Computed values

| formula | symmetry | case | theory | remark | defect formation energy ΔH_D,q (q = 0, E_F = E_V) [eV] | defect formation energy ΔH_D,q (q = -1, E_F = E_V) [eV] |
|---|---|---|---|---|---|---|
| cristobalite-type BAsO4 | I-4 | Si on As's site, in the growth that favours it most | r2SCAN with HSE06 band edges | further charges may be stable | 1.81 | 4.20 |
| monoclinic zinc metasilicate pyroxene | - | Li atom occupying a Zn lattice site (LiZn), site 4e at 0 0.77 0.25, in the growth that favours it most | r2SCAN with HSE06 band edges | further charges may be stable | 1.48 | 3.03 |